Task: estimate the LAK result for cubic YNi₃Al₄ [No. 229] (remark: doubtful: it includes the strain energy of another functional's geometry).
Answer: energy of mixing ΔE_mix (reference states: YAl and NiAl, both in space group Pm-3m) 593.8 meV per atom